bare amorphous InGaZnO4, surface Ga atom (bonded to 3 O, and to C of the adsorbate; 0.8 Å below the adsorbate-free surface's top heavy atom) beside the adsorbed product of the step AlMe2* → AlMe* + Me* (earlier: AlMe3 monomer dissociates at its bond to Me), coverage 0.86 per nm²
functional: r2SCAN+rVV10
remark: one small patch, and a learned potential made the glass; the product may have lower forms
d_min(Ga–O): 1.88 Å
Ga-O bond length (max): 1.94 Å
Ga–C bond length to the adsorbate: 1.93 Å